With r2SCAN+rVV10, we obtain for thallous iodide [R-3] an E_f of -0.68 eV/atom. Experimentally, TlI (α) has a formation enthalpy of -30.2 kcal/mol. Calculations on Rb2GeF6 [P-3m1] with DFT-PBE yield a calculated Eg^dir of 5.83 eV. Calculations on elpasolite BiNaRb2F6 with r2SCAN+rVV10 yield a B0 of 43 GPa. With DFT-r2SCAN, we obtain for cadmium sulfite [Pnma] an E_f of -1.35 eV/atom. With DFT-r2SCAN, we obtain for ScRu2Si2 [I4/mmm] an average volume per atom of 15.7 Å³ per atom. With r2SCAN+rVV10, we obtain for CsTiF4 [P4/mmm] a maximum local moment m_max of 0.68 μ_B, a saturation magnetization of 0.00 T and an energy change from FM to the most stable non-FM ordering of -34 meV per magnetic atom. With DFT-HSE06, we obtain for Ti2ClF5 [Amm2] a calculated band gap Eg of 2.42 eV. Calculations on Cr2CF2 [P63mc] with r2SCAN+rVV10 yield a density ρ of 4.83 g/cm3, an energy above the convex hull of competing phases of 60 meV atom⁻¹ and an energy of cohesion of 5.02 eV/atom. Calculations on Co6O17P4 [P-1] with r2SCAN+U yield a calculated band gap Eg of 1.27 eV. Calculations on Os2PbO6 [P-1] with DFT-r2SCAN yield a density ρ of 10.34 g/cm3 and an energy of cohesion of 5.20 eV/atom. Calculations on HgRu2Np3 [P4/mmm] with DFT-PBE yield a maximum local moment m_max of 4.09 μ_B, a saturation magnetization of 0.60 T, a magnitude of the spin polarization at the Fermi level of 47 % and an energy change from FM to the most stable non-FM ordering of -9 meV per magnetic atom. Calculations on SiN2 [Pa-3] with DFT-PBE yield an average volume per atom of 7.5 Å³ per atom.